{"compound": "amorphous HfO2 with 6.7 OH/nm²", "system": "reaction C3H9OSi* + H* → C3H10OSi at a full inhibitor layer of (diethylamino)trimethylsilane (bound by SiMe3(NEt2) + H* → SiC3H9* + C4H11N; 2.5 per nm²), 1.19 nm² supercell", "method": "r2SCAN+rVV10", "remark": "one patch of a glass that a learned potential made", "Bader charge on the reacting Hf atom in the transition state [e]": 2.72, "Bader charge on the reacting H atom in the transition state [e]": 0.61}